Calculated properties

layered hexagonal AlN (layers constrained to be planar) doped with 12.5% Mg on the cation sublattice and charge-compensated by 4.17% vacancies on the N sublattice (fully relaxed, single Al42Mg6N46 SQS) was studied in r2SCAN+rVV10, where its mean Bader charge of Al equals 2.52 e, its mean Bader charge of Mg equals 1.68 e and its mean Bader charge of N equals -2.52 e. Within r2SCAN+rVV10, Ca-Zr co-doped h-BN-like AlN (16.7% Ca, 16.7% Zr of cation sites), constrained to be planar (film constrained in plane to the (0001) net of the wurtzite phase, equibiaxial strain +3%, alloy modeled by one Al32Ca8Zr8N48 SQS) is found to have a mean Bader charge of Al of 2.50 e, a mean Bader charge of Ca of 1.39 e, a mean Bader charge of Zr of 2.29 e and a mean Bader charge of N of -2.28 e. zinc blende Al0.75Sc0.25N co-doped with 4.17% Zn and 4.17% Hf on the cation sites (fully relaxed, single Al32Sc12Hf2Zn2N48 SQS) was studied in r2SCAN+rVV10, where its mean Bader charge of Al equals 2.48 e, its mean Bader charge of Sc equals 1.86 e, its mean Bader charge of Zn equals 1.05 e, its mean Bader charge of Hf equals 2.30 e and its mean Bader charge of N equals -2.26 e. Within r2SCAN+rVV10, tetragonal (P42/nmc) Hf0.5Zr0.5O2 with Al on 12.5% of the cation sites and Mo on 6.25% of the cation sites (stress-free, one quasi-random Hf13Zr13Al4Mo2O64 cell) (remark: the tetragonal cell is distorted, and is tetragonal only on average) is found to have a mean Bader charge of Al of 2.59 e, a mean Bader charge of Hf of 2.73 e, a mean Bader charge of Zr of 2.69 e, a mean Bader charge of Mo of 2.85 e and a mean Bader charge of O of -1.35 e. zirconium-doped, cation-deficient Al0.75Sc0.25N, hexagonal BN-like polymorph with planarity enforced, 6.25% dopant and 2.08% compensating vacancies on cation sites (film constrained in plane to the (0001) net of the wurtzite phase, equibiaxial strain -3%, alloy modeled by one Al32Sc12Zr3N48 SQS) was studied in r2SCAN+rVV10, where its mean Bader charge of Al equals 2.51 e, its mean Bader charge of Sc equals 1.85 e, its mean Bader charge of Zr equals 2.30 e and its mean Bader charge of N equals -2.28 e.